First-principles data

r²SCAN+rVV10 run on Cl6RbSrTl [P-31c] finished: quadrupole coupling size (Cl) = 24.8 MHz, highest NQR line (Cl) = 12.6 MHz
r²SCAN run on BiCuNi [P4/nmm] finished: quadrupole coupling size (Cu) = 0.356 MHz, highest NQR line (Cu) = 0.178 MHz, field gradient Vzz (Bi) = -20.2 ×10²¹ V/m², field gradient's asymmetry (Bi) = 0.00, quadrupole coupling size (Bi) = 206 MHz, highest NQR line (Bi) = 34.3 MHz
r²SCAN+rVV10 run on Cl4Cs2Pd [P4/mmm] finished: quadrupole coupling size (Cl) = 35.6 MHz, highest NQR line (Cl) = 17.9 MHz
r²SCAN+rVV10 run on C16H15NO3S [P-1] finished: quadrupole coupling size (S) = 10.2 MHz, highest NQR line (S) = 5.16 MHz
r²SCAN run on AsB2Ni8 [C2/m] finished: quadrupole coupling size (As) = 55.8 MHz, highest NQR line (As) = 28.6 MHz
r²SCAN run on Ca2Cu2Ge [C2/c] finished: quadrupole coupling size (Cu) = 47.7 MHz, highest NQR line (Cu) = 23.9 MHz, field gradient Vzz (Ge) = -2.34 ×10²¹ V/m², field gradient's asymmetry (Ge) = 0.24, quadrupole coupling size (Ge) = 11.1 MHz, highest NQR line (Ge) = 1.84 MHz
r²SCAN run on Ga2NbV2 [C2/m] finished: quadrupole coupling size (V) = 1.46 MHz, highest NQR line (V) = 0.300 MHz, field gradient Vzz (Ga) = -7.94 ×10²¹ V/m², field gradient's asymmetry (Ga) = 0.60, quadrupole coupling size (Ga) = 32.8 MHz, highest NQR line (Ga) = 17.4 MHz
r²SCAN run on TiTa2AlC2 [P63/mmc] finished: quadrupole coupling size (Ta) = 1094 MHz, highest NQR line (Ta) = 234 MHz, field gradient Vzz (Al) = -3.86 ×10²¹ V/m², field gradient's asymmetry (Al) = 0.00, quadrupole coupling size (Al) = 13.7 MHz, highest NQR line (Al) = 4.10 MHz